{"compound": "rhombohedral TaW", "space_group": "R3", "method": "vdW-DF-cx", "remark": "doubtful: it includes the strain energy of another functional's geometry", "mixing energy relative to Ta and W in the Pm-3n structure [meV/atom]": -15.06}